| crystal | symmetry | theory | net moment [μB/atom] |
|---|---|---|---|
| TiNbF₈ | Cmmm, orthorhombic | hybrid DFT (HSE06) | 0.00 |
| LuMnAl | P4₁22, tetragonal | DFT (r2SCAN) | 0.00 |
| Mg2Cd3Pb4 | Cmme | DFT (r2SCAN) | 0.00 |
| monoclinic Na3YCl6 | P21/c | r2SCAN+rVV10 | 0.00 |
| Ba2Be2HfO6 | C222 | DFT (r2SCAN) | 0.00 |
| rubidium tetrafluoroferrate(III) | P6̄2m, hexagonal | r2SCAN+U | 0.00 |
| BaZn₂P₂ | P3̄m1, trigonal | DFT-PBE | 0.00 |
| IrZnGa | Fdd2, orthorhombic | DFT-PBEsol | 0.00 |
| sodium germanate | Cmc2₁, orthorhombic | hybrid DFT (HSE06) | 0.00 |
| Li₂MnF₅ | C2/c, monoclinic | r2SCAN+U | 0.00 |
| Ba₃PdSe₅ | P2₁/m, monoclinic | r2SCAN+rVV10 | 0.00 |
| CaPbF₄ | I4₁/amd, tetragonal | PBE0 | 0.00 |